DFT results

crystal & symmetry & system & functional & result \\
\hline
CrNbO$_{3}$ & R$\bar{3}$c & - & SCAN & density of states within about 0.2 eV of the Fermi energy 0.445 states/eV per atom; DOS spin polarization near E$_{F}$ 97.16 %; largest atomic spin magnetic moment 3.661 μ_B \\
AlPd6Te & P4/mmm & - & DFT (PBEsol) & density of states within about 0.2 eV of the Fermi energy 0.583 states/eV per atom; arithmetic mean of the Voigt and Reuss shear moduli 52.99 GPa; Hill-averaged Young's modulus 144.4 GPa; elastic stiffness constant C$_{11}$ 228.8 GPa; elastic stiffness constant C$_{12}$ 148.4 GPa; elastic stiffness constant C$_{13}$ 150.5 GPa \\
Pt3Rh3Al2 & Pmmm & - & hybrid DFT (HSE06) & density of states within about 0.2 eV of the Fermi energy 0.455 states/eV per atom \\
CaAuAg$_{3}$ & I4mm & keeping the CaAuCd$_{3}$ lattice & HSE12+SOC & density of states within about 0.2 eV of the Fermi energy 0.332 states/eV per atom \\
Au$_{6}$In$_{2}$Ag & C2/m & - & DFT (r2SCAN) & density of states within about 0.2 eV of the Fermi energy 0.243 states/eV per atom \\
Ti2Cu3 & P4/nmm & - & HLE17 & density of states within about 0.2 eV of the Fermi energy 0.543 states/eV per atom; DOS spin polarization near E$_{F}$ 4.95 %; largest atomic spin magnetic moment 0.824 μ_B \\
Sr$_{2}$FePtO$_{6}$ & R$\bar{3}$ & - & DFT (PBEsol) & density of states within about 0.2 eV of the Fermi energy 0.417 states/eV per atom; DOS spin polarization near E$_{F}$ 32.32 %; largest atomic spin magnetic moment 2.918 μ_B \\
TlGaSTe & P3m1 & +3% equibiaxial strain in (0001), other strain components zero & DFT (LDA) & density of states within about 0.2 eV of the Fermi energy 0.085 states/eV per atom \\